DFT results

1. Li2CuSn (space group F-43m, no. 216): rVV10 calculated electronic band gap 0.00 eV